Computed values

[DD-r²SCANH] MgCdO2 [I-42d, No. 122], neutral vacancy on the O sublattice, 32-atom cell: calculated widest gap near the Fermi level = 2.626 eV, calculated gap between filled and empty levels = 2.626 eV
[PBEsol] L12 NbRh3(1 1 1), 4.4 Å film: surface energy = 2.55 J/m²
[PBEsol] MgLaZnIn2 [I-4m2] (remark: without LO-TO splitting): highest zone-center phonon frequency = 245 cm⁻¹
[HSE06] RaSrCdSb2(0 1 0) [Cmc2_1, No. 36], 9.4 Å film: electron affinity = 1.77 eV